Computed values

* Rb2LiAsO4 (Cmc21, No. 36), p-type transport: r2SCAN+SOC (remark: The holes are so heavy that they may hop rather than move in bands, which the calculation assumes) thermoelectric power at 600 K and a carrier density of 1e+18 cm⁻³ 800 uV/K, thermoelectric power at 600 K and a carrier density of 1e+19 cm⁻³ 602 uV/K, thermoelectric power at 600 K and a carrier density of 1e+20 cm⁻³ 404 uV/K, thermoelectric power at 600 K and a carrier density of 1e+21 cm⁻³ 207 uV/K
* SrTe2 (I4/mcm, No. 140), electrons in the conduction band: HSE06+SOC thermoelectric power at 600 K and a carrier density of 1e+18 cm⁻³ -707 uV/K, thermoelectric power at 600 K and a carrier density of 1e+19 cm⁻³ -511 uV/K, thermoelectric power at 600 K and a carrier density of 1e+20 cm⁻³ -317 uV/K, thermoelectric power at 600 K and a carrier density of 1e+21 cm⁻³ -148 uV/K
* PbZr3O8 (I-42m, No. 121), electrons in the conduction band: HSE06+SOC thermoelectric power at 600 K and a carrier density of 1e+18 cm⁻³ -572 uV/K, thermoelectric power at 600 K and a carrier density of 1e+19 cm⁻³ -375 uV/K, thermoelectric power at 600 K and a carrier density of 1e+20 cm⁻³ -190 uV/K, thermoelectric power at 600 K and a carrier density of 1e+21 cm⁻³ -71 uV/K
* Ca2InN (Cmcm, No. 63), electrons in the conduction band: r2SCAN+SOC (remark: The undoped crystal's own electrons and holes change the coefficient by 10 μV/K or more up to 10²¹ per cm³ at 300 K, up to 10²¹ at 600 K and up to 10²¹ at 900 K, and the second set's often at heavier doping and lower temperature too. Those values, of which some even have their sign reversed, hang on the overlap, and on giving electrons and holes the same relaxation time. r2SCAN can close a real gap. HSE06 gives these bands no gap) thermoelectric power at 600 K and a carrier density of 1e+18 cm⁻³ 14 uV/K, thermoelectric power at 600 K and a carrier density of 1e+19 cm⁻³ 14 uV/K, thermoelectric power at 600 K and a carrier density of 1e+20 cm⁻³ 14 uV/K, thermoelectric power at 600 K and a carrier density of 1e+21 cm⁻³ 5 uV/K
* CaBi2PdO6 (R3, No. 146), p-type transport: r2SCAN+SOC (remark: The undoped crystal's own electrons and holes change the coefficient by 10 μV/K or more up to 10¹⁸ per cm³ at 900 K, and the second set's often at heavier doping and lower temperature too. Those values hang on the gap, and on giving electrons and holes the same relaxation time. r2SCAN usually makes a gap too narrow. HSE06 gives these bands a gap of 2.23 eV) thermoelectric power at 600 K and a carrier density of 1e+18 cm⁻³ 725 uV/K, thermoelectric power at 600 K and a carrier density of 1e+19 cm⁻³ 527 uV/K, thermoelectric power at 600 K and a carrier density of 1e+20 cm⁻³ 333 uV/K, thermoelectric power at 600 K and a carrier density of 1e+21 cm⁻³ 164 uV/K
* La3CuSnS7 (P63, No. 173), p-type transport: r2SCAN+SOC thermoelectric power at 600 K and a carrier density of 1e+18 cm⁻³ 690 uV/K, thermoelectric power at 600 K and a carrier density of 1e+19 cm⁻³ 491 uV/K, thermoelectric power at 600 K and a carrier density of 1e+20 cm⁻³ 294 uV/K, thermoelectric power at 600 K and a carrier density of 1e+21 cm⁻³ 103 uV/K
* rhodium monoboride (P63/mmc, No. 194), p-type transport: r2SCAN+SOC (remark: The undoped crystal's own electrons and holes change the coefficient by 10 μV/K or more up to 10²¹ per cm³ at 300 K, up to 10²¹ at 600 K and up to 10²¹ at 900 K, and the second set's often at heavier doping and lower temperature too. Those values hang on the overlap, and on giving electrons and holes the same relaxation time. r2SCAN can close a real gap. HSE06 gives these bands no gap) thermoelectric power at 600 K and a carrier density of 1e+18 cm⁻³ 0 uV/K, thermoelectric power at 600 K and a carrier density of 1e+19 cm⁻³ 0 uV/K, thermoelectric power at 600 K and a carrier density of 1e+20 cm⁻³ 0 uV/K, thermoelectric power at 600 K and a carrier density of 1e+21 cm⁻³ 0 uV/K
* Li5ReN4 (Pmmn, No. 59), p-type transport: HSE06+SOC thermoelectric power at 600 K and a carrier density of 1e+18 cm⁻³ 776 uV/K, thermoelectric power at 600 K and a carrier density of 1e+19 cm⁻³ 578 uV/K, thermoelectric power at 600 K and a carrier density of 1e+20 cm⁻³ 381 uV/K, thermoelectric power at 600 K and a carrier density of 1e+21 cm⁻³ 190 uV/K